DFT results

| crystal | case | method | perpendicular kinetic energy E_⊥ of MoF at 174.03 fs [eV] | perpendicular kinetic energy E_⊥ of MoF at 219.8 fs [eV] |
|---|---|---|---|---|
| (100) surface of molybdenum, initially bare, with 7.6 fluorine atoms added per square nanometer | recoil ejection of MoF from the surface, kick along the outward normal to the group MoF as a whole with ligands that it shared with its neighbours, which has 8 Mo-Mo and 1 F-Mo bonds to the surface and whose Mo lies 1.60 Å below the highest atom, 0.79 nm² cell at 0 K, one trajectory after a recoil of 7.767 eV | r2SCAN molecular dynamics | 0.76 | 0.58 |